Calculated properties

Q: What does rev-vdW-DF2 give for the band of the O-H stretch of weakly hydrogen-bonded OH bonded to Si (the higher in wavenumber of 2 such; 2 modes per cell) at the reacting site before the step O-SiMe3* + WF6 → O-WF5* + SiMe3F (earlier: SiMe3(NMe2) binds at O-H and loses NMe2 as HNMe2) on Q³ α-cristobalite SiO<sub>2</sub>(101) surface (4.9 SiOH nm⁻²) (in-plane cell area of 1.6 nm²) (remark: such values missed their lab check in r2SCAN+rVV10)?
A: The mean harmonic wavenumber weighted by IR intensity is 3608 cm⁻¹.